Computed values

Within HSE12s, Fe replacing Pb (site 2 of 2) in lead(II,IV) oxide (Pbam, No. 55) (1 in every 12 substituted) is found to have a theoretical widest gap near the Fermi level of 1.988 eV, a theoretical gap between filled and empty levels of 1.988 eV, a net spin moment of the cell of 4 μB and a largest spin moment on one atom of 3.518 μB. When undoped Pb3O4 (red lead, P42/mbc) is measured, the band gap is 2.14 eV. Within optB86b-vdW, the (100) facet of UCu$_{2}$Ge$_{2}$ (I4/mmm, No. 139) (7.9 Å thick) is found to have a net magnetic moment of 0.3 μB per atom. A neutral Ir antisite on the Co site (site 2 of 2) in IrCo$_{6}$Ni (P-6m2, No. 187) (relative to the pure elements, supercell of 24 atoms) was studied in HSE06 hybrid DFT (remark: doubtful: it includes the strain energy of another functional's geometry), where its formation energy equals -0.3 eV. Within DFT (PBEsol), Ga replacing Zn in ilmenite-type zinc metasilicate (1 in every 8 substituted) is found to have a substitution energy of 1.7 eV. S replacing N (site 2 of 3) in Hf$_{3}$Zr$_{2}$TiN$_{6}$ (P-3m1, No. 164) (1 in every 24 substituted) was studied in DFT (PBEsol), where its density of states within about 0.4 eV of the Fermi level equals 0.322 states/eV per atom. Within DFT (PBEsol), MgBePb$_{2}$P$_{4}$ (I-4, No. 82) is found to have a formation energy of 0.0 eV per atom. The (110) facet of HgPb$_{2}$Br$_{4}$ (C2/m, No. 12) (4.2 Å thick) was studied in HSEsol, where its theoretical band gap equals 3.1 eV. CuPdAu$_{10}$ (C2/m, No. 12) was studied in DFT (PBEsol), where its formation energy equals 0.0 eV per atom. The (100) surface of CaMgTaN3 (P21/m) (11.5 Å film) was studied in vdW-DF2, where its theoretical smallest direct gap equals 0.736 eV. Within HSE06 hybrid DFT, a (010) film of Au3In2Sn (about 8 Å thick (on the ordered crystal's own axes), with Ag for the outermost In) is found to have a work function of 4.4 eV. The (10-10) facet of Sc$_{2}$PdGa$_{3}$ (P6$_{3}$/mmc, No. 194) (4.6 Å thick) was studied in r2SCAN meta-GGA, where its density of states within about 0.2 eV of the Fermi level equals 0.863 states/eV per atom. Within DFT (PBEsol), Co3Ni (R-3m) is found to have a density of states within about 0.2 eV of the Fermi level of 1.082 states/eV per atom, a mean Fermi velocity of 3.059 10⁵ m/s, a spin polarisation near the Fermi level of -71.52 %, a shear modulus (Hill average) of 121.7 GPa, a Young's modulus (Hill average) of 312.5 GPa and an elastic constant C11 of 440.3 GPa. Within r2SCAN+rVV10, a neutral Sc vacancy (site 4 of 5) in YSc$_{5}$InN$_{7}$ (R3m, No. 160) (supercell size: 42 atoms) (remark: doubtful: the moment doesn't fit the electron count, so bands are partly filled on this k-mesh) is found to have a theoretical widest gap near the Fermi level of 0.838 eV and a theoretical gap between filled and empty levels of 0.000 eV. Within r2SCAN meta-GGA, Cu substituting for Ag in CaAg2In5 (Immm) (1 in 6) is found to have a density of states within about 0.4 eV of the Fermi level of 0.294 states/eV per atom. Within r2SCAN meta-GGA, the (101) facet of Ca$_{4}$InSb (P4/mmm, No. 123) (8.6 Å thick) is found to have an ionization potential of 2.5 eV. A neutral Ga antisite on the Mg site in MgZnGa$_{4}$O$_{8}$ (R3m, No. 160) (relative to the pure elements, supercell of 56 atoms) was studied in optB88-vdW (remark: doubtful: it includes the strain energy of another functional's geometry), where its formation energy equals 3.4 eV.